Calculated properties

* La3AlSn3 (C2/m, monoclinic): r2SCAN net moment 0.07 μB/atom